crystal & symmetry & theory & Im ε$_{inter}$ at ħω = 0.5 eV & Im ε$_{inter}$ at ħω = 0.75 eV & Im ε$_{inter}$ at ħω = 1 eV & Im ε$_{inter}$ at ħω = 1.25 eV & Im ε$_{inter}$ at ħω = 1.5 eV & Im ε$_{inter}$ at ħω = 2 eV \\
\hline
CuPt$_{3}$Zr$_{2}$Si$_{4}$ & P$\bar{4}$m2 & DFT-r2SCAN & 27 & 37 & 29 & 24 & 19 & 19 \\